Computed values

Q: What does B3LYP-D4/C-PCM with no outer waters give for aqueous [Fe(C4H3O6)(H2O)3] (octahedral, sextet, ligand bound by 1 alcohol O and 2 carboxyl O, protonated at alcohol O; ligand, in any protonation state: L-tartrate)?
A: The bond length from Fe to the ligand's alcohol O is 1.880 Å, the shortest bond length from Fe to the ligand's carboxyl O is 2.019 Å, the longest bond length from Fe to the ligand's carboxyl O is 2.028 Å, the shortest bond length from Fe to water is 2.116 Å and the longest bond length from Fe to water is 2.138 Å.